First-principles data

LaCoB3O7 in Cmme, at 600 K; r²SCAN+U; lattice thermal conductivity (a): 5.6 W/(m K); lattice thermal conductivity (b): 6.5 W/(m K); lattice thermal conductivity (c): 4.4 W/(m K)